At the r2SCAN+rVV10 level, Gd3O2Cl5 (space group P2_1/m) (anion: Cl, start: crystal) (remark: the crystal is unstable) shows an energy of hydrolysis to HCl of -0.32 eV per H₂O. According to r2SCAN+rVV10, double perovskite Cs2LiGdCl6 has an energy of hydrolysis to HCl of 0.31 eV per H₂O.